First-principles data

ωB97M-V/C-PCM//B3LYP-D4 gives H3O⁺-mediated hydrolysis of the P–O bond of PH(O)(OCH2CH3)-OCH2CH3 in water (3 further explicit waters, etchant at 1 mol/L, associative path) (remark: this method missed its lab check; a lower path may exist; probably too high, as the hydronium must stay beside the bond) a free energy of activation ΔG_act (25 °C, max. rise from reactants or any prior minimum) of 116.1 kJ mol⁻¹ and a log10 k (Eyring, per bond, k in s⁻¹, 25 °C, 1 M etchant) of -7.5.
transition-state theory on HSE06-D3(BJ)//r²SCAN+rVV10 gives HfCl4 adsorbed on a full inhibitor layer of acetylacetone (enol) (bound by Hacac + OH* → C5H7O2* + H2O; 2.0 per nm²), less one molecule per cell, on a-TiO2 with an OH site density of 4.1 sites/nm² (1.46 nm² cell, gas at 10 Pa) (remark: not checked against measurements; a better pose may have been missed; one patch of a glass that a learned potential made; with estimated vibrations) a log10 of the equilibrium site occupancy (fraction of sites) by the intact molecule at 250 °C, neglecting reactions of 0.0.
harmonic transition-state theory on optB88-vdW//rev-vdW-DF2 predicts that the reaction Mo(PhEt)2* → Mo(cyclo[C(CHCH3)CHCHCHCHCH])(PhEt)* + H* on Mo(110) precovered with 9.1 H per nm² (1.75 nm² cell, PhEt: ethylbenzene) (remark: the same calculation in rev-vdW-DF2 missed its lab check on clean surfaces' barriers; may be too fast, as any rise to the separated fragments isn't counted) has a log10(k_1/s⁻¹), forward step, T = 200 °C of 10.6, a log10(k_1/s⁻¹), forward step, T = 300 °C of 11.1 and a log10(k_1/s⁻¹), forward step, T = 400 °C of 11.4.
HSE06 hybrid DFT gives an O vacancy in amorphous InGaZnO4 (mean over 3 sites with 2 In + 1 Zn around the O site, Fermi level at the conduction band minimum, against ½O2) (remark: a learned potential made the glass; not checked against measurements; some of its traps are shallow in r2SCAN, and may ionise in a larger cell) a formation energy of the defect in the 0 charge state of 2.62 eV.
PBEsol+SOC + Landauer transport predicts that the fcc Ir bicrystal boundary of Σ3 asymmetric tilt type, (22-1)∥(001), tilt axis [1-10] (remark: the same calculation in r2SCAN missed its lab check) has a RA of 0.527 fΩ m², a mean electron reflection probability for incidence from the (22-1) grain of 49.3 %, a mean electron reflection probability for incidence from the (001) grain of 50.7 % and an areal Landauer conductance of 0.9496 ×10¹⁵ S/m².
r²SCAN + T-matrix and Boltzmann transport gives a Sb-on-Ga substitution (Sb_Ga) in α-Ga2O3 in No. 167 (charge +2, no free-carrier scattering, 1e20 defects/cm³, averaged over directions) (remark: this method missed its lab check on dopants that give free carriers; the defect's scattering is probably a little low) a lattice thermal conductivity κ_L at 300 K for a boundary mean free path of 20 nm of 5.62 W m-1 K-1, a lattice thermal conductivity κ_L at 300 K for a boundary mean free path of 100 nm of 8.64 W m-1 K-1 and a lattice thermal conductivity κ_L at 300 K for a boundary mean free path of 1000 nm of 12.8 W m-1 K-1.
ωB97M-V//ωB97X-D3(BJ) predicts that gaseous SbOCl (name: chlorooxoantimony) has a spin multiplicity of the ground state of 1.
ωB97M-V//ωB97X-D3(BJ) gives the gas-phase dissociation PhPO3H2 → C6H6O3P (SMILES [O]P(=O)(O)c1ccccc1) + H (parent molecule: phenylphosphonic acid) (remark: not checked against measurements) a dissociation energy at 0 K of 4.85 eV.
LAK on r²SCAN geometries predicts that an In atom (bonded to 5 O at 2.05 to 2.22 Å) in In2O3 in the amorphous state (defect-free, quenched sample 1) (remark: such values missed their lab check, which had only other elements; a learned potential made the glass) has a C_Q(¹¹⁵In) of 157 MHz.
r²SCAN with HSE06 band edges gives Sb on Al's site in alpha-Al2O3 in R-3c (in the growth that favours it most, with chemical potentials relative to the elements of 0 eV for Sb and -4.66 eV for Al) (remark: an unsure finite-size correction; not checked against measurements) a formation energy E_f of the defect with charge -4 for a Fermi level at the top of the valence band of 34.32 eV.
HSE06 on r²SCAN geometries predicts that a Ga atom (bonded to 4 O; 3.48 Å from the defect) (the higher in coupling of 2 such) at interstitial H (charge +1; as a hydroxyl; nearest metals Zn at 2.3 Å, Zn at 2.3 Å, In at 2.6 Å, Ga at 2.8 Å and In at 3.0 Å) in a-In–Ga–Zn–O with cation ratio In:Ga:Zn = 2:1:1 (remark: such values missed their lab check; a learned potential made the glass) has a C_Q (e²qQ/h) of ⁷¹Ga of 7.6 MHz.
scalar-relativistic r²SCAN predicts that an isolated neutral H–Cr atom pair (lowest electronic state found, spin-unrestricted) has a net number of unpaired electrons at 0.6 Å of 5, a net number of unpaired electrons at 0.7 Å of 5, a net number of unpaired electrons at 0.8 Å of 5, a net number of unpaired electrons at 0.9 Å of 5, a net number of unpaired electrons at 1 Å of 5 and a net number of unpaired electrons at 1.1 Å of 5.
ωB97M-V//ωB97X-D3(BJ) predicts that the gas-phase dissociative electron attachment e⁻ + SiClI3 → SiClI2⁻ + I (remark: not checked against measurements) has a thermochemical threshold E_th(0 K) of -0.40 eV.
r2SCAN meta-GGA predicts that an ordered alloy with Y substituting for 1 of 6 Al atoms in AlN in No. 186 (wurtzite structure, neutral Al5YN6 cell of symmetry P31m, in shear on (10-10) along [-12-10], other stresses relaxed) has a stored elastic energy under 1.4% shear deformation of 0.7 meV atom⁻¹, a stored elastic energy under 3.5% shear deformation of 4.2 meV atom⁻¹, a stored elastic energy under 7% shear deformation of 16.4 meV atom⁻¹, a stored elastic energy under 10.5% shear deformation of 36.2 meV atom⁻¹, a stored elastic energy under 14% shear deformation of 62.6 meV atom⁻¹ and a stored elastic energy under 17.5% shear deformation of 94.4 meV atom⁻¹.
r2SCAN meta-GGA predicts that a stack of amorphous SiO2 on β-Ga2O3(-201) (interface 1) (remark: one small model of the interface; the same calculation in HSE06 missed its lab check) has a valence band offset (VBM of β-Ga2O3 less that of amorphous SiO2) of 0.87 eV and a conduction band offset (CBM of amorphous SiO2 less that of β-Ga2O3) of 2.47 eV.
BEEF-vdW on rev-vdW-DF2 geometries predicts that an ordered monolayer of the thiol C2H6S (R-SH → RS* + ½ H2, R = ethyl) on unmodified copper (100) (3.94 molecules per nm², 1 per cell) (remark: not checked against measurements) has a Φ_bare of 4.73 eV.
one-shot HSE06 on r²SCAN+rVV10 orbitals and geometries gives an unsupported 8-cation-layer (110) slab cleaved from ferroelectric o-Hf0.5Zr0.5O2 (Pca21) (polar axis c, Hf and Zr in alternate planes, at +3% biaxial strain, bare) (remark: not checked against measurements) a surface formation energy (mean of both faces, relative to the equally strained crystal) of 1.4 J/m², a formation energy from unstrained monoclinic (P21/c) bulk of 582.7 meV per cation and an energy of the corresponding bulk at the same strain with respect to unstrained monoclinic (P21/c) bulk of 141.5 meV per cation.
RPBE-D3//r²SCAN+rVV10 predicts that 1,2,4-triazole adsorbed on dried amorphous SiO2, with strained, exposed Si and 1.4 free OH per nm² (coverage 0.69 per nm², intact) (remark: the same calculation in r2SCAN+rVV10 missed its lab check; one small patch, and a learned potential made the glass; the surface is metastable, as it has a lower form) has an adsorption energy E_ads (negative = exothermic) of -1.53 eV.
B3LYP-D4/C-PCM with 12 explicit outer waters gives the monoanion [Cu(CO3)(H2O)]⁻ in water solution (linear, singlet, ligand bound by 1 O; ligand, in any protonation state: carbonate) a mean Cu–O_ligand bond distance of 1.868 angstrom, an average Cu–OH₂ bond length of 1.900 angstrom, a number of H-bonds donated to outer-shell waters of 2 and a number of H-bonds accepted by the solute from the outer waters of 6.
r²SCAN-D4//ωB97X-D3(BJ) predicts that the gas-phase dissociative ionization e⁻ + GeH2I → GeHI + H⁺ + 2 e⁻ (remark: not checked against measurements) has a thermochemical threshold E_th(0 K) of 15.67 eV.
ωB97M-V//ωB97X-D3(BJ) gives the dissociation of GaF(OH)2⁻ into Ga(OH)2⁻ and F in the gas phase (remark: not checked against measurements) a reaction energy for dissociation at 0 K of 4.16 eV.
HSE06 hybrid DFT gives F-for-S substitution in a freestanding 2H-phase WS2 monolayer (remark: not checked against measurements) a charge-neutral formation energy with respect to F2 gas and α-sulfur of 0.09 eV.
r²SCAN on r²SCAN+rVV10 geometries gives an unsupported 2-cation-layer (111) slab cleaved from ferroelectric o-HfO2 (Pca21) (polar axis c, with 4 H2O taken up on each face and 1 × (H⁺ taken off on the positive face and H⁺ added on the negative face) per 45 Å² cell) (remark: not checked against measurements; some molecules are loosely bound and turn easily; sensitive to the arrangement of H) a vacuum level offset ΔE_vac (positive polar face minus negative polar face) of 1.02 eV.
HSE06-D3(BJ)//r²SCAN+rVV10 predicts that the reaction SiH2* → Si* + H2(g) (elimination from an adsorbed fragment; the group's H leaves with one of its own H atoms) bridging neighbouring atoms of two dimers in one row (Si and Si) on otherwise H-covered Si(001)-2×1 (2.36 nm² cell) (remark: not checked against measurements) has an overall reaction energy, products separated of 1.34 eV, a reaction energy to the adsorbed products, before desorption of 1.30 eV and a ΔE_des of the gaseous product of 0.04 eV.